Computed values

Compound	System	Theory	Remark	Energy change on moving the solute from a substitutional site in bulk Ru to the most stable segregation site [eV]
hcp Ru Σ7 (21-30)[0001] symmetrical tilt grain boundary with Zr impurity	one solute atom per 0.61 nm²	r²SCAN	this method missed its lab check	-2.17